Computed values

When MgGa2S4 (space group R-3m) (at 600 K) is calculated with r2SCAN+rVV10, the frequency below which heat is carried (50%) is 77 cm-1 and the frequency below which heat is carried (90%) is 133 cm-1.
We ran r2SCAN+rVV10 and r2SCAN on Ba1 S2 Se1 (space group P-421m, No. 113) and found that its electron Frohlich coupling is 1.61, its electron polaron binding is 37 meV, its electron polaron mass is 0.92 m_e, its hole Frohlich coupling is 2.05, its hole polaron binding is 47 meV and its hole polaron mass is 1.9 m_e.